Calculated properties

r2SCAN+rVV10 run on Ba2SnBiAs (P21/m) finished: average Bader charge of Ba = 1.31 e, average Bader charge of Sn = -0.14 e, average Bader charge of Bi = -0.98 e, average Bader charge of As = -1.50 e
r2SCAN+U run on Cu2Fe3PdO8 (R-3m) finished: μ_Cu = -0.31 Bohr magnetons, μ_Fe = 3.98 Bohr magnetons, μ_Pd = 0.04 Bohr magnetons
r²SCAN run on TiPt2Zn2 (C2/m, #12) finished: unscreened Drude ħω_p = 4.00 eV, minimum principal-axis bare plasma energy ħω_p,min = 2.92 eV, lowest plasmon energy = 12.37 eV, solar-weighted absorptance of an optically thick sample = 43 %, light transmittance τv of a 10 nm layer = 19 %, hyperbolic bandwidth = 0.00 eV
r2SCAN+rVV10 run on Rb3ZnCl6 (Cmc21) finished: formation energy per atom = -1.79 eV/atom